r2SCAN + spin-orbit coupling gives monoclinic Cu2SiS3 in Cc, No. 9 a spin-splitting energy ΔE (VB) of 0.00 meV and a SOC-induced conduction-band spin splitting of 5 meV.
r2SCAN+rVV10 predicts that CsTl2PbBr5 in Immm has a theoretical minimum vertical band gap in the presence of SOC of 2.03 eV.
r²SCAN gives Sr2Pd4SnAs3 in P-4m2, No. 115 a palladium 4d occupation number per atom of 9.3, a Pd 4d-band center vs. E_F (occupied states) of -3.28 eV, a tin 5s occupation number per atom of 1.5, a Sn 5s-band center vs. E_F (occupied states) of -7.38 eV, a tin 5p occupation number per atom of 2.7 and a Sn 5p-band center vs. E_F (occupied states) of -3.16 eV.
r²SCAN predicts that MgTaCo2 in Fm-3m, No. 225 has a total magnetic moment per atom of 0.00 μB per atom.
r²SCAN gives Zr5Pb3Te in P63/mcm, No. 193 a product of resistivity and electron mean free path along the least favourable axis of 55.0 ×10⁻¹⁶ Ω m².
r²SCAN predicts that La3FeAlS7 in P63, No. 173 has a principal EFG component V_zz at the La site of 11.4 ×10²¹ V/m², a La-site field-gradient asymmetry parameter of 0.78, a La quadrupolar coupling magnitude of 56.9 MHz, a highest nuclear quadrupole resonance frequency of lanthanum of 11.4 MHz, a principal EFG component V_zz at the Fe site of 15.4 ×10²¹ V/m² and a Fe-site field-gradient asymmetry parameter of 0.10.
r²SCAN gives Na2Ba6Ru2V2O17 in P63/mmc a separation of the two highest valence bands in the VBM spin channel of 0.00 eV.
r²SCAN gives Ca11Zn4In9 in Cmmm, No. 65 an average QTAIM charge of Ca of 1.30 e, an average QTAIM charge of Zn of -1.00 e and an average QTAIM charge of In of -1.15 e.
r²SCAN gives Sr3LaAg4 in P4/mmm, No. 123 a C_abs/V of a small sphere in water (400–700 nm) of 32 μm²/μm³ and a C_abs/V of a small sphere in water (700–1350 nm) of 11 μm²/μm³.
r2SCAN+rVV10 gives Cs4RbK3Cl8 in R-3m, No. 166 an effective mass of electrons in the (001) plane of 0.43 m_e and an electron effective mass along [001] of 0.46 m_e.
r2SCAN+U gives RbFeF4 in P4/mmm, No. 123 a theoretical band gap of 3.60 eV.
r²SCAN gives Fe2TiAl in P4/mmm, No. 123 a free-carrier plasma frequency of 4.37 eV, an rms band velocity at the Fermi level of 4.35 ×10⁵ m/s, a ρ_0 × λ of 12.5 ×10⁻¹⁶ Ω m², a minimum plasma energy ħω_p of 3.83 eV, a largest principal plasma frequency of 4.62 eV and a ρλ product along the best axis of 11.7 ×10⁻¹⁶ Ω m².
r2SCAN+rVV10 shifted to the HSE06 gap gives Cs2OsO5 in Fmm2, No. 42 a direct optical absorption onset E_onset at 1 μm⁻¹ of 3.25 eV, a theoretical absorption onset energy minus bandgap of 0.17 eV, a direct optical absorption onset E_onset at 10 μm⁻¹ of 3.33 eV, an absorption coefficient at 589 nm from direct transitions of 0.00 per μm and an ideal PCE at 0.5 μm absorber thickness (direct transitions only) of 2.2 %.
r²SCAN gives AlHf3N2 in P63/mmc, No. 194 a minimum hafnium–nitrogen bond distance d_min of 2.24 angstrom and a minimum aluminum–hafnium bond distance d_min of 2.92 angstrom.
r²SCAN gives KFePt3O8 in Cm a hole effective mass along [010] of 2.1 m_e.
r2SCAN+rVV10 gives ordered AgBr1.5Cl0.5 in Pm, No. 6 a silver 4d occupation number per atom of 9.6, an Ag 4d-band center vs. E_F (occupied states) of -3.59 eV, a bromine 4p occupation number per atom of 5.3, a Br 4p-band center vs. E_F (occupied states) of -2.58 eV, a chlorine 3p occupation number per atom of 5.5 and a Cl 3p-band center vs. E_F (occupied states) of -2.86 eV.
r2SCAN+U gives Na3CoPd3O8 in C2/m, No. 12 an effective hole mass 4° away from the [10−1] direction of 2.5 m_e, a hole effective mass at 24° from the c* axis of 8.7 m_e and a hole effective mass along [010] of 9.2 m_e.
r²SCAN gives NbFe2Ir in P4/mmm, No. 123 an imaginary dielectric function ε_2 (interband only) at 0.5 eV of 58, an imaginary dielectric function ε_2 (interband only) at 0.75 eV of 43, an imaginary dielectric function ε_2 (interband only) at 1 eV of 38, an imaginary dielectric function ε_2 (interband only) at 1.25 eV of 39, an imaginary dielectric function ε_2 (interband only) at 1.5 eV of 38 and an imaginary dielectric function ε_2 (interband only) at 2 eV of 33.
r2SCAN+rVV10 predicts that Tl8HgO4 in C2/m has a formation energy of -0.57 eV/atom.
r²SCAN predicts that Ti2MnCoPt2Al2 in P-4m2, No. 115 has a principal EFG component V_zz at the Al site of -0.37 ×10²¹ V/m², an Al-site field-gradient asymmetry parameter of 0.66, an Al quadrupolar coupling magnitude of 1.32 MHz and a highest nuclear quadrupole resonance frequency of aluminum of 0.371 MHz.
r²SCAN gives V2Zn in P21/m, No. 11 a free-carrier plasma frequency of 2.92 eV, an rms band velocity at the Fermi level of 2.52 ×10⁵ m/s, a ρ_0 × λ of 15.6 ×10⁻¹⁶ Ω m², a minimum plasma energy ħω_p of 2.30 eV, a largest principal plasma frequency of 3.27 eV and a ρλ product along the best axis of 12.6 ×10⁻¹⁶ Ω m².
r²SCAN gives β-FeB in Pnma a product of resistivity and electron mean free path along the least favourable axis of 24.3 ×10⁻¹⁶ Ω m².
r2SCAN+U gives Y3MoO7 in C2221, No. 20 a mean atomic spin moment of molybdenum including its induced spin density of 1 Bohr magnetons.
r2SCAN+rVV10 gives CaSb6S8I4 in P-1, No. 2 a theoretical lowest direct bandgap of 1.87 eV and a theoretical energy gap including spin-orbit interaction of 1.66 eV.
r²SCAN predicts that BaPdCu5P2 in P4/mmm, No. 123 has an unscreened Drude plasma energy of 3.67 eV, a lowest bare plasma energy over all polarisations of 2.26 eV, a lowest plasmon energy of 12.64 eV, a solar absorptivity of the opaque material of 50 %, a light transmittance τ_v of a 10 nm layer of 33 % and a spectral extent of optical hyperbolicity of 0.00 eV.
r²SCAN predicts that AgPdAsO6 in P-31c, No. 163 has a basal-plane hole effective mass of 2.3 m_e and an effective mass of holes in the c direction of 2.1 m_e.
r²SCAN gives MgPd6In in P-6m2 a CIELAB lightness of 82, an a* coordinate in CIELAB color space of 0.00, a CIELAB b* (+ yellow, − blue) of 3 and a colour coordinate C* (CIELAB) of 4.
r²SCAN gives MgGa9Al2 in P6/mmm, No. 191 an imaginary dielectric function ε_2 (interband only) at 3 eV of 4.9 and an imaginary dielectric function ε_2 (interband only) at 5 eV of 0.99.
r²SCAN gives Pt2Cu9Au in P4/mmm an unscreened Drude plasma energy of 6.29 eV, a lowest bare plasma energy over all polarisations of 6.20 eV, a Q_LSP (−ε′/ε″) at 633 nm of 0.74, a solar absorptivity of the opaque material of 30 %, a light transmittance τ_v of a 10 nm layer of 27 % and a spectral extent of optical hyperbolicity of 0.00 eV.
r²SCAN predicts that ScHfIrGa in P4mm has a scandium 3d density of states at the Fermi energy per eV per scandium atom of 0.51, a hafnium 5d density of states at the Fermi energy per eV per hafnium atom of 0.52, an iridium 5d density of states at the Fermi energy per eV per iridium atom of 0.53, a gallium 4s density of states at the Fermi energy per eV per gallium atom of 0.049 and a gallium 4p density of states at the Fermi energy per eV per gallium atom of 0.13.
r2SCAN+rVV10 predicts that ordered Ba0.5Sr0.5S in P4/mmm, No. 123 has a bulk modulus B of 50 GPa.
HSE06 predicts that RbTlMgCl6 in P312, No. 149 has a theoretical band gap of 3.71 eV.